Mn-Co-Ga compound MnCoGa (P3̄m1, #164); DFT (PBEsol) (remark: relaxed again into space group P3m1); phonon-limited resistivity at 300 K along the best direction: 208.81 μΩ cm; size of the mean spin polarisation of a current that phonons alone scatter: 0.00 %; largest spin polarisation along any direction of a current that phonons alone scatter: 0.00 %